Ge$_4$S$_6$TeSe, two-dimensional (2D) nanosheet by TASK => density of states within about 0.4 eV of the Fermi level 0.132 states/eV per atom
orthorhombic In$_8$AuY$_2$ (No. 65), zirconium-for-yttrium substitution, 1 out of 6 by N12 => density of states within about 0.4 eV of the Fermi level 0.447 states/eV per atom
cubic Ir$_7$Mo (No. 225), silver-for-iridium substitution (next to 12 Ir), 1 out of 28 by PBEsol => density of states within about 0.4 eV of the Fermi level 0.808 states/eV per atom
tetragonal PdTa (No. 129), magnesium-for-palladium substitution, 1 out of 16 by HISS => density of states within about 0.4 eV of the Fermi level 0.399 states/eV per atom
2H-NbS2 (P63/mmc), P substituting for S, 6.25% P by r2SCAN+D3(BJ) (remark: doubtful: the cells may differ in a second way, such as a distortion that only some of them made, so their differences needn't come from the stated change) => density of states within about 0.4 eV of the Fermi level 0.511 states/eV per atom
SrNiGe3 (I4mm), Fe substituting for Ni, 1 in 5 by r2SCAN => density of states within about 0.4 eV of the Fermi level 0.362 states/eV per atom
V5W11 (P4/mmm), neutral W vacancy (site 3 of 4), 32-atom cell by v2-sregTM => density of states within about 0.4 eV of the Fermi level 0.673 states/eV per atom
hexagonal SnY$_2$N (No. 194) by r2SCAN+D3(BJ)-ATM => density of states within about 0.4 eV of the Fermi level 0.325 states/eV per atom
hexagonal Zn$_3$Cu$_{13}$ (No. 187), lithium-for-zinc substitution (site 1 of 2), 1 out of 9 by BEEF-vdW => density of states within about 0.4 eV of the Fermi level 0.279 states/eV per atom
rhombohedral Cu$_4$Ag$_3$ (No. 166) by PBEsol => density of states within about 0.4 eV of the Fermi level 0.287 states/eV per atom
monoclinic Mo$_3$Ta$_5$ (No. 12), titanium-for-tantalum substitution (site 3 of 3), 1 out of 15 by PBEsol => density of states within about 0.4 eV of the Fermi level 0.845 states/eV per atom
trigonal Sn$_3$NiPd$_2$Sc$_3$ (No. 157) by r2SCAN+SOC => density of states within about 0.4 eV of the Fermi level 0.349 states/eV per atom